First-principles data

Ti2Cu2GeSiSb2 (P-4m2), using the Zr2Cu2GeSiSb2 cell parameters by PET-OMat-S (machine-learned potential) → compression modulus 64 GPa
C6H5NS3 (P21/m), pressurized to 1 GPa by rVV10 → volume 12.0 Å^3/atom
CaCu4Sb2 (calcium copper antimonide) (P42/mnm) by rev-vdW-DF2 → calculated energy band gap 0.00 eV
Mn2Co3Sn intermetallic (P-3m1) by MACE-MPA-0 (machine-learned potential) → lowest Γ-point phonon frequency excluding acoustic modes (imaginary reported as negative) 148.7 cm⁻¹
PN2Br5 (P1) by r2SCAN+D4 → formation enthalpy -0.40 eV per atom
USnS (uranium tin sulfide) (P4/nmm) by HSEsol → calculated energy band gap 0.00 eV
BaAgAl3 intermetallic (I4mm) by PET-OMat-S (machine-learned potential) → lowest Γ-point phonon frequency excluding acoustic modes (imaginary reported as negative) 84.70 cm⁻¹
CrHfF6 (chromium hafnium fluoride) (I4/mmm), magnetic ordering: ferromagnetic by LDA+U → maximum site-projected spin moment 3.599 Bohr magnetons
dry ice (carbon dioxide) by TASK (remark: doubtful) → electron effective mass m* 8.01 m₀
GdScP2 (gadolinium scandium phosphide) (R-3m) by HSE06 → net magnetic moment μ 1.75 Bohr magnetons per atom
face-centered cubic palladium by r2SCAN → mean density of states in a window of roughly ±0.2 eV centred on E_F 2.162 states/eV per atom, mean Fermi velocity ⟨v_F⟩ 2.928 10⁵ m/s, structural energy difference ΔE relative to the bcc phase -43.72 meV atom⁻¹
Cs4RbAuO2Se (P4/mmm) by PBEsol → formation enthalpy -1.06 eV per atom
Ag2TiCl6 (R-3) by r2SCAN+D3(BJ) → second-order elastic constant C13 17.93 GPa, second-order elastic constant C33 42.78 GPa, second-order elastic constant C44 8.78 GPa, VRH Poisson's ratio 0.357, longitudinal wave speed c_L in a polycrystal 3.131 km s⁻¹, S-wave velocity of the polycrystalline material 1.476 km s⁻¹
L10 FeNi, pressurized to 2 GPa by SevenNet-0 (machine-learned potential) (remark: without LO-TO splitting) → maximum zone-center phonon frequency (no LO-TO splitting) 284 cm⁻¹
NbPt2SSe5 (Cm) by PBEsol+DMFT → largest lasting magnetic moment of any d shell in the paramagnetic regime 0.206 Bohr magnetons, max. d-shell μ_inst 1.695 Bohr magnetons, mass enhancement m*/m 1.072
Ti3Cu intermetallic (Pm-3m) by vdW-DF-cx → formation enthalpy 0.01 eV per atom